DFT results

crystal; system; functional; remark; result
Al-terminated RuAl(100) with one Ru atom 4.3 Å below the surface replaced by C; off-site relaxation of C; rev-vdW-DF2; -; "height of C above the clean surface's top atoms -5.84 Å; displacement of C from the lattice site 2.19 Å; distance from C to the nearest Al 1.93 Å; distance from C to the nearest Ru 1.94 Å; Bader charge of C -1.41 e; largest displacement of a host atom 0.43 Å"
one C atom replacing one Si atom 0.4 Å under the Si-terminated (10-12) face of TaSi2; off-site relaxation of C; rev-vdW-DF2; -; "height of C above the clean surface's top atoms -0.69 Å; displacement of C from the lattice site 1.82 Å; distance from C to the nearest Si 1.94 Å; distance from C to the nearest Ta 2.07 Å; Bader charge of C -1.86 e; largest displacement of a host atom 0.25 Å"
one carbon atom incorporated on the scandium sublattice in the outermost plane of the scandium-terminated (010) face of ScSi; axes c < a < b, C relaxes off the site; rev-vdW-DF2; -; "height of C above the clean surface's top atoms -0.23 Å; displacement of C from the lattice site 1.87 Å; distance from C to the nearest Si 1.84 Å; distance from C to the nearest Sc 2.08 Å; Bader charge of C -2.16 e; largest displacement of a host atom 0.27 Å"
activated complex for carbon diffusion into the (110) face of niobium; C coverage 1.6 atoms/nm², between the most stable subsurface sites at depths of up to 2.15 Å and 2.15–4.3 Å; rev-vdW-DF2; -; "height of C above the clean surface's top atoms -2.80 Å; distance from C to the nearest Nb 2.07 Å; Bader charge of C -1.53 e"
C_ad on the (10-10) face of Ru; C areal density 1.4 nm⁻², minimum-energy site; rev-vdW-DF2; -; "height of C above the clean surface's top atoms 0.65 Å; distance from C to the nearest Ru 1.97 Å; Bader charge of C -0.64 e"
atomic C on the Si-terminated PtSi(011) surface; axes b < a < c, 1.3 C atoms/nm², most stable site; rev-vdW-DF2; -; "height of C above the clean surface's top atoms 0.58 Å; distance from C to the nearest Si 1.82 Å; Bader charge of C -1.59 e"
C in place of one Si atom 4.5 Å below the Si-terminated CoSi2(111) surface; -; rev-vdW-DF2; "a whole plane shifted sideways, so it may depend on the slab's size; in this small cell a structure with slid planes lies lower"; "height of C above the clean surface's top atoms -4.53 Å; displacement of C from the lattice site 0.77 Å; distance from C to the nearest Co 1.94 Å; distance from C to the nearest Si 2.16 Å; Bader charge of C -1.07 e; largest displacement of a host atom 0.85 Å"
single C-for-Si substitution 0.6 Å under the mixed Co–Si termination of CoSi(100); off-site relaxation of C; rev-vdW-DF2; -; "height of C above the clean surface's top atoms -0.13 Å; displacement of C from the lattice site 0.88 Å; distance from C to the nearest Co 1.84 Å; distance from C to the nearest Si 2.04 Å; Bader charge of C -0.92 e; largest displacement of a host atom 0.53 Å"
the transition state for diffusion of C into the Ir(100) surface; 1.7 C atoms/nm², between its most stable site up to 2.15 Å deep and that 2.15 to 4.3 Å deep; rev-vdW-DF2; the real surface reconstructs, unlike this one; "height of C above the clean surface's top atoms -2.31 Å; distance from C to the nearest Ir 1.87 Å; Bader charge of C -0.43 e"
C* on Ni/Si-terminated NiSi(111); axes b < a < c, 1.3 C atoms/nm², most stable site; rev-vdW-DF2; -; "height of C above the clean surface's top atoms 0.32 Å; distance from C to the nearest Si 1.84 Å; distance from C to the nearest Ni 2.16 Å; Bader charge of C -2.10 e"
C_ad on the (100) face of Pd; C areal density 1.6 nm⁻², minimum-energy site; rev-vdW-DF2; -; "height of C above the clean surface's top atoms 0.12 Å; distance from C to the nearest Pd 2.00 Å; Bader charge of C -0.30 e"